Computed values

crystal	space group	method	result
monoclinic Ti₆Ir₂N	C2/m	r2SCAN	field gradient Vzz (N) 0.23 ×10²¹ V/m²; field gradient's asymmetry (N) 0.23; quadrupole coupling size (N) 0.115 MHz; highest NQR line (N) 0.093 MHz
monoclinic Li₃Cu₄CrO₈	C2/m	r2SCAN+U	field gradient Vzz (Cr) -4.84 ×10²¹ V/m²; field gradient's asymmetry (Cr) 0.60; quadrupole coupling size (Cr) 17.5 MHz; highest NQR line (Cr) 9.28 MHz